Simulation summary

- RuYZn (Pnma): r²SCAN field gradient Vzz (Y) 2.61 ×10²¹ V/m², field gradient's asymmetry (Y) 0.65, field gradient Vzz (Ru) -4.17 ×10²¹ V/m², field gradient's asymmetry (Ru) 0.41, quadrupole coupling size (Ru) 46.4 MHz, highest NQR line (Ru) 13.5 MHz
- Pt3Sr4Zn (Pmm2): r²SCAN field gradient Vzz (Zn) -6.38 ×10²¹ V/m², field gradient's asymmetry (Zn) 0.96, quadrupole coupling size (Zn) 18.8 MHz, highest NQR line (Zn) 5.01 MHz
- BNi8Si2 (C2/m): r²SCAN field gradient Vzz (Si) 2.10 ×10²¹ V/m², field gradient's asymmetry (Si) 0.02, field gradient Vzz (B) 0.70 ×10²¹ V/m², field gradient's asymmetry (B) 0.48, quadrupole coupling size (B) 0.686 MHz, highest NQR line (B) 0.356 MHz
- C14H16AlNS2 (P-1): r2SCAN+rVV10 field gradient Vzz (N) -4.56 ×10²¹ V/m², field gradient's asymmetry (N) 0.86, quadrupole coupling size (N) 2.26 MHz, highest NQR line (N) 2.18 MHz, field gradient Vzz (Al) 6.68 ×10²¹ V/m², field gradient's asymmetry (Al) 0.16
- MnSiTe3 (R-3): r2SCAN+rVV10 field gradient Vzz (Mn) -0.98 ×10²¹ V/m², field gradient's asymmetry (Mn) 0.00, quadrupole coupling size (Mn) 7.85 MHz, highest NQR line (Mn) 2.35 MHz, field gradient Vzz (Si) -2.67 ×10²¹ V/m², field gradient's asymmetry (Si) 0.00
- Pt12InSb3 (Fmm2): r²SCAN field gradient Vzz (In) -1.54 ×10²¹ V/m², field gradient's asymmetry (In) 0.81, quadrupole coupling size (In) 28.7 MHz, highest NQR line (In) 4.51 MHz
- ordered Mg0.5Zn0.5Te0.5Se0.5 (R3m): r2SCAN+rVV10 field gradient Vzz (Mg) 0.44 ×10²¹ V/m², field gradient's asymmetry (Mg) 0.00, quadrupole coupling size (Mg) 2.13 MHz, highest NQR line (Mg) 0.640 MHz, field gradient Vzz (Zn) -0.25 ×10²¹ V/m², field gradient's asymmetry (Zn) 0.00
- BaMnS3 (C2/c): r²SCAN field gradient Vzz (Ba) 8.54 ×10²¹ V/m², field gradient's asymmetry (Ba) 0.05, quadrupole coupling size (Ba) 48.8 MHz, highest NQR line (Ba) 24.4 MHz, field gradient Vzz (Mn) -1.35 ×10²¹ V/m², field gradient's asymmetry (Mn) 0.68